Calculated properties

r²SCAN gives ScMgSn [I4/mmm] an elastic tensor component C$_{11}$ of 113 GPa, an elastic tensor component C$_{12}$ of 54.6 GPa, an elastic tensor component C$_{13}$ of 26.9 GPa, an elastic tensor component C$_{33}$ of 143 GPa, an elastic tensor component C$_{44}$ of 30.2 GPa and an elastic tensor component C$_{66}$ of 65.4 GPa.

r²SCAN+rVV10 gives Rb$_4$Np$_3$SbTe$_8$ [R$\bar{3}$m] a V/N of 38.4 Å^3/atom.

r²SCAN gives SrCdGe [Pnma] a maximum ρλ over the transport axes of 229 ×10⁻¹⁶ Ω m².

r²SCAN+rVV10 gives Rb$_2$GdErS$_4$ [P$\bar{3}$m1] an in-plane (ab) hole effective mass of 0.76 m₀.

r²SCAN predicts that MgAuZn [Cmcm] has an optical reflectivity R at 450 nm of 65 %, an optical reflectivity R at 550 nm of 74 %, an optical reflectivity R at 633 nm of 69 % and an optical reflectivity R at 650 nm of 68 %.

HSE gives La2ZnNiO6 [R-3] a calculated minimum direct energy gap of 2.65 eV and a calculated E$_g$ (with SOC) of 2.15 eV.

r²SCAN+rVV10 predicts that Sr$_4$BiP$_2$ [I$\bar{4}$2d] has a Sr 4d partial density of states at the Fermi level per eV per Sr atom of 0.31, a Bi 6s partial density of states at the Fermi level per eV per Bi atom of 0.007, a Bi 6p partial density of states at the Fermi level per eV per Bi atom of 1.97 and a P 3p partial density of states at the Fermi level per eV per P atom of 1.18.

r²SCAN+rVV10 gives CH$_7$N$_5$O$_3$ [P$\bar{1}$] an electron DOS effective mass of 5.3 m₀, an effective density of states in the conduction band at 300 K of 3e+20 per cm³, an energy offset of the second conduction band from the first of 0.09 eV, a hole effective mass of 19 m₀, a m$_h$* (DOS) of 16 m₀ and an effective density of states at the valence band edge at 300 K of 1.6e+21 per cm³.